| compound | symmetry | case | functional | result |
|---|---|---|---|---|
| titanium aluminum selenide (Ti2AlSe4) | Fd-3m | at a pressure of 9 GPa | PBE | theoretical E_gap 0.00 eV |
| LuNbP2I2 | Pm | biaxially strained by +4.5% in the (100) plane | LDA | effective mass of electrons 1.06 m₀ |
| Fe-Co compound Fe5Co2 | Fmmm | biaxially strained by -2.4% in the (001) plane | PBE | unit-cell parameter a 2.769 Å; lattice parameter b 3.933 Å; lattice parameter c 28.61 Å; density ρ 8.465 g cm⁻³; mean nearest-neighbour (NN) spacing 2.405 Å; shortest Fe nearest-neighbour distance 2.405 Å |
| cobalt nickel silicide (CoNi3Si8) | P4/mmm | biaxially strained by -1% in the (001) plane | PET-OMAD-S (machine-learned potential) | strain energy 1.856 meV per atom; ⟨σ∥⟩ (tension positive) -2.304 GPa |